At the HSE level, the (10-10) surface of Sr6RhGa2 (P-62m) (15.3 Å film) shows a workfunction of 2.4 eV.

At the HSE level, Cd2HgO3 (cadmium mercury oxide) (Imm2) shows a theoretical E_g of 0.3 eV.

At the HSE level, the (11-20) surface of Ra2AsI (R-3m) (7.4 Å film) shows an EA of 2.4 eV.

At the r²SCAN level, an Al_Zn center (site 3 of 3) in Ba2PdZn4Ge3 (barium palladium zinc germanide) (C222) (1 in 12) shows an electronic density of states near the Fermi level (within about 0.4 eV) of 0.273 states/eV per atom.

According to HISS, BaWN3 (barium tungsten nitride) (P1) has a theoretical largest spacing between adjacent energy levels near the Fermi level of 2.310 eV and a theoretical energy gap between occupied and unoccupied states of 2.310 eV.

According to r²SCAN, the (100) surface of LaScTiIr2 (I-4m2) (6.4 Å film) has a nearest-neighbor distance averaged over all atoms of 2.640 angstrom, a geometric slab thickness excluding atomic radii of 4.459 angstrom and a shortest interatomic distance of 2.434 angstrom.

According to TM, Sr4PSbICl (P2/m) has an effective mass of electrons of 0.37 m_e.

According to HSE, an I_Te center in Hg3STe2 (C2) (1 in 8) (remark: doubtful: it includes the strain energy of another functional's geometry) has a ΔE_sub of 0.6 eV.

At the Stillinger-Weber (force field) level, CdHg3S2Se2 (Amm2) shows a compression modulus of 59 GPa.

According to DFT-LDA, a La_Ca center (next to 8 Ag) in Ca-Ag-Ga compound Ca3Ag2Ga (P4/mmm) (8.33% La) (remark: doubtful) has an electronic density of states near the Fermi level (within about 0.4 eV) of 0.650 states/eV per atom.

At the r2SCAN+SOC level, a Pb_In center in damiaoite (PtIn2) (1 in 16) shows a ΔE_sub of 0.7 eV.

According to DFT-LDA, a Hg_Cd center in Mg3CdO4 (magnesium cadmium oxide) (Pmn21) (1 in 4) (remark: doubtful: it includes the strain energy of another functional's geometry) has a ΔE_sub of 1.5 eV.

At the r²SCAN level, Ag substituting for Au in BaAuZn2Ge (I4mm) (1 in 5) shows an a-axis length of 4.446 angstrom, a c-axis length of 11.16 angstrom, an average bond length at the dopant site (5 nearest neighbors) of 2.704 angstrom and a change in average atomic volume of 0.226 %.

At the HSE level, a Se_S center (site 1 of 3) in 6H-ZnS (1 in 24) shows a theoretical largest spacing between adjacent energy levels near the Fermi level of 3.217 eV and a theoretical energy gap between occupied and unoccupied states of 3.217 eV. Experiment gives undoped ZnS (6H, P63mc) a band gap of 3.84 eV.

At the LAK level, a neutral Ag-on-Pt antisite in PtPd2Ag3 (P-3m1) (36-atom cell, from the pure elements) (remark: doubtful: it includes the strain energy of another functional's geometry) shows a formation energy E_f of 0.0 eV.

According to rev-vdW-DF2, an ultrathin sheet of HfSn2PtSe8 (hafnium tin platinum selenide) (Cm) (2 layers) has a cleaving energy of 0.3 J/m2.

According to r2SCAN+SOC, a Hf_Ti center in ZrTiGe (zirconium titanium germanide) (I4/mmm) (1 in 10) (remark: doubtful: it includes the strain energy of another functional's geometry) has a ΔE_sub of 0.3 eV.

According to r²SCAN, a Vac_Ga^0 center in SrGa2Se2Te2 (Cccm) (28-atom cell) (remark: doubtful: the moment doesn't fit the electron count, so bands are partly filled on this k-mesh) has a total spin magnetic moment of the cell of 0.500 μ_B and a largest local magnetic moment (spin contribution) of 0.074 μ_B.

At the HSE level, Pb substituting for Si in ZrFe2Si (Fm-3m) (1 in 8) shows a theoretical largest spacing between adjacent energy levels near the Fermi level of 1.955 eV and a theoretical energy gap between occupied and unoccupied states of 1.955 eV.

According to r2SCAN+D3(BJ), a Cl_S center in 1T-VS2 (P-3m1) (1 in 18) (remark: doubtful: it includes the strain energy of another functional's geometry) has a ΔE_sub of -0.9 eV.

According to sX-LDA, the (0001) surface of Mg3La (P63/mmc) (5.2 Å film) has a theoretical E_g of 0.0 eV. In experiments on bulk Mg3La (Fm-3m), the band gap is 0 eV (a metal, no gap).

According to r2SCAN+SOC, the (1 0 0) surface of SrCuGaN (strontium copper gallium nitride) (P4/nmm) (7.5 Å film) has a workfunction of 2.7 eV.

At the HISS level, HfNb4N5 (hafnium niobium nitride) (I4/m) shows an electronic density of states near the Fermi level (within about 0.2 eV) of 0.244 states/eV per atom.

According to HSE, a H_i^0 center in GaAl6P4As3 (R3m) (42-atom cell) (remark: doubtful) has a theoretical largest spacing between adjacent energy levels near the Fermi level of 1.156 eV, a total spin magnetic moment of the cell of 0.500 μ_B and a largest local magnetic moment (spin contribution) of 0.046 μ_B.